Computed values

[HSE12] (101) Ga8Sn surface (I4/mmm), 8.0 Å thin film: workfunction = 4.2 eV
[DFT-PBEsol] (11-20) CuGeAsSe surface (R3m), 5.9 Å thin film: workfunction = 5.1 eV
[r2SCAN+rVV10+SOC] Ba3Sr3SnPb2Ge3 (C2): theoretical electronic band gap = 0.0 eV
[MVS] FeSi-type RuSi (P213), V substituting for Ru, 1 in 16: net spin magnetization integrated over the cell = 3.009 Bohr magnetons, highest spin magnetic moment among all atomic sites = 1.689 Bohr magnetons